Computed values

formula; space group; case; functional; remark; calculated band gap [eV]; observed
(101) PdTl2 surface; I4/mcm; 10.9 Å film; DFT-HSE06; -; 0.00; bulk PdTl2 (C16, I4/mcm): band gap 0 eV (a metal, no gap)
(110) WCo2Al surface; P4/mmm; 3.8 Å film; DFT-HSE06; -; 0.00; -
(010) Pt5NiGeSi2 surface; Amm2; 5.8 Å film; DFT-HSE06; -; 0.00; -
WCr2; -; (001) thin film, about 13 Å thick, with Mo for the outermost Cr; WC; -; 0.00; -
(001) γ-MnO2 surface; C2/m; 6.0 Å film; DFT-r2SCAN; not the ground state; 0.32; bulk MnO2 (β): band gap 0.26 eV (thermal gap from intrinsic conduction, intrinsic conductivity vs temperature)
MgIn2CuAl3Ge2; Amm2; -; DFT-HSE06; -; 0.00; -
NbCo2Ga; Fm-3m; (110) surface, 4.2 Å film; DFT-HSE06; -; 0.00; -
(010) ordered NaCl0.8Br0.2 surface; C2/m; 4.0 Å film; HISS; -; 6.04; -
Mg5In2Ga; I4/mmm; (100) surface, 11.1 Å film; DFT-HSE06; -; 0.00; -
BaCaZnP2; Cmc2_1; -; HSE12s+SOC; -; 1.21; -
CdAt2; R-3m; -; rVV10; -; 0.98; -
In3Se2; R-3m; -; DFT-HSE06; -; 0.00; -
(0001) Sc6Sn2O surface; P-3m1; 15.3 Å film; DFT-HSE06; -; 0.00; -
In3AlGaSbAs4; Cm; -; DFT-HSE06; -; 0.55; -
Sr2ScBiO6; R-3; -; CAM-B3LYP; -; 6.69; -
(11-20) Cr3N surface; P6_322; 6.9 Å film; DFT-HSE06; -; 0.00; -